| Compound | System | Functional | Remark | Deformation energy of the surface [eV] | Deformation energy of the adsorbate [eV] | Interaction energy of the deformed adsorbate and surface [eV] | Nonlocal dispersion term of the adsorption energy [eV] | Zero-point energy change on adsorption [eV] | Highest harmonic wavenumber of the adsorbate [cm-1] |
|---|---|---|---|---|---|---|---|---|---|
| CO2 adsorbed on bare β-Si3N4(0001) | coverage 0.67 per nm², intact | r2SCAN+rVV10 | the surface is metastable, as it has a lower form | 1.81 | 3.38 | -8.86 | -0.22 | 0.09 | 1570 |